Calculated properties

At the PET-OMat-S (machine-learned potential) level, neutral nitrogen in an interstitial position in SrMg8Zn4 (I4/mmm, tetragonal) (52-atom supercell, referenced to the pure elements) shows a formation energy of -1.8 eV.
At the vdW-DF2 level, a neutral tin vacancy defect (site 1 of 2) in ScCoSn4 (Fmmm, orthorhombic) (24-atom supercell, referenced to the pure elements) (remark: doubtful: it includes the strain energy of another functional's geometry) shows a formation energy of 0.1 eV.
At the DFT-r2SCAN level, a neutral Sc vacancy (14-fold site) in Sc6NiGa2 (P-62m) (27-atom cell, from the pure elements) (remark: doubtful) shows a formation energy of 2.4 eV.
At the DFT (LDA) level, a neutral Rb vacancy in RbNaMg2P2 (P4mm) (24-atom cell, from the pure elements) (remark: doubtful: it includes the strain energy of another functional's geometry) shows a formation energy of 2.5 eV.
According to PET-OMat-S (machine-learned potential), a neutral nitrogen vacancy defect (site 6 of 7) in Hf2Zr4TiN7 (Cm, monoclinic) (42-atom supercell, referenced to the pure elements) has a formation energy of 3.5 eV.
At the DFT-PBEsol level, a neutral silicon vacancy defect in GdAl2Si2 (P-3m1, trigonal) (30-atom supercell, referenced to the pure elements) shows a formation energy of 1.9 eV.
According to rVV10, a neutral Se vacancy (site 2 of 3) in PdNb2Se6 (C2/m) (27-atom cell, from the pure elements) has a formation energy of 1.9 eV.
At the r2SCAN+SOC level, a neutral mercury-on-cadmium antisite (site 1 of 2) in Cd2HgZn3Se6 (Cm, monoclinic) (36-atom supercell, referenced to the pure elements) (remark: doubtful: it includes the strain energy of another functional's geometry) shows a formation energy of 1.0 eV.
At the HSE06+D3(BJ) level, a neutral Bi vacancy in BiInTe3 (P-1) (30-atom cell, from the pure elements) (remark: doubtful: it includes the strain energy of another functional's geometry) shows a formation energy of 1.7 eV.
At the r2SCAN+rVV10 level, a neutral sulfur vacancy defect in MoSTe (P-6m2, hexagonal) (54-atom supercell, referenced to the pure elements) shows a formation energy of 3.6 eV.
According to optB88-vdW, a neutral copper-on-platinum antisite in Pt2Cu5Ge (Pbam, orthorhombic) (32-atom supercell, referenced to the pure elements) (remark: doubtful: it includes the strain energy of another functional's geometry) has a formation energy of 0.6 eV.
At the DFT-r2SCAN level, a neutral Cu vacancy in Ru2NiCu (P2/m) (32-atom cell, from the pure elements) shows a formation energy of 1.6 eV.
At the DFT-r2SCAN level, a neutral cobalt vacancy defect in MnCo2Al (P4/mmm, tetragonal) (32-atom supercell, referenced to the pure elements) shows a formation energy of 2.0 eV.
According to DFT-HSE06, a neutral S-on-W antisite (next to 6 Te) in W2STe3 (Pmn21) (24-atom cell, from the pure elements) (remark: doubtful: it includes the strain energy of another functional's geometry) has a formation energy of 2.8 eV.
At the PET-MAD-S 1.6 (machine-learned potential) level, a neutral Y vacancy (18-fold site) in Y3Cu9Al2 (C2/m) (28-atom cell, from the pure elements) shows a formation energy of 3.6 eV.
At the DFT-PBEsol level, a neutral indium-on-bismuth antisite in Au3InSnBi (R3, rhombohedral) (24-atom supercell, referenced to the pure elements) shows a formation energy of -0.2 eV.